1. In-doped Σ5 (001) twist grain boundary in fcc Cu, area per solute atom of 0.64 nm²: PBEsol (remark: the same calculation in r2SCAN missed its lab check) segregation energy at the preferred site with respect to the substitutional position in bulk Cu (negative = exothermic) -0.72 eV
2. Ni at the coincidence interface of Cu(111) with Ta-terminated WC-type TaN(0001), substituting on the most open Cu site, one solute atom per 0.66 nm², matched at 4:3 surface cells, rotated by 30°, TaN strained by -0.6% and -0.6%: r2SCAN (remark: not checked against measurements; an idealized interface, with no sites tried inside the TaN) dopant or impurity segregation energy, bulk Cu substitutional site as zero (negative if trapped) -0.30 eV